DFT results

ordered Sc0.5In0.125Al0.375N (space group C2/m), +1% uniaxial strain parallel to [100]; PBEsol; mean electron effective mass 0.45 electron masses
ordered K0.5Li0.5S (space group P63/mmc); PBEsol; mean electron effective mass 0.43 electron masses
Ba2LaTaO6 (space group R-3), +4.5% (0001) biaxial strain, out-of-plane dimension fixed; PW91; mean electron effective mass 0.76 electron masses
YAl2BN4 (space group P3m1); revTPSS; mean electron effective mass 0.34 electron masses
ZrS2 (space group P21/c), -1.6% biaxial strain in the (010) plane; GFN1-xTB (tight binding) (remark: doubtful); mean electron effective mass 2.69 electron masses
Sr3VMnO8 (space group R3m), (0001)-plane biaxial strain: +1%; PBEsol; mean electron effective mass 1.80 electron masses
tin diselenide, 2D form, strained +1.5% along both in-plane axes; PBEsol; mean electron effective mass 0.32 electron masses
SrPbZr2O6 (space group P4/mmm); r2SCAN (remark: doubtful); mean electron effective mass 0.82 electron masses
ordered Mg0.125Hg0.125Zn0.75S (space group P3m1); PBEsol; mean electron effective mass 0.18 electron masses
rock-salt magnesium sulfide (space group Fm-3m), (111)-plane biaxial strain: +2.25%; PBE+D3(BJ); mean electron effective mass 0.35 electron masses
MgCd3Zn2S6 (space group P3m1), (0001)-plane biaxial strain: -1%; PBE; mean electron effective mass 0.16 electron masses
yttrium orthoaluminate (space group R32); PBEsol; mean electron effective mass 0.48 electron masses
CdHgZnSe3 (space group Imm2); revPBE (remark: doubtful: the gap is so narrow that the bands may be inverted); mean electron effective mass 0.03 electron masses
ZrGe3O8 (space group P-4m2); optB88-vdW; mean electron effective mass 0.37 electron masses
Sr2TiSnO6 (space group Fm-3m), (001)-plane biaxial strain: -2%; PBEsol; mean electron effective mass 2.22 electron masses
sulvanite-type Cu3TaSe4 (space group P-43m), +1.6% uniaxial strain along [111]; optB88-vdW; mean electron effective mass 1.11 electron masses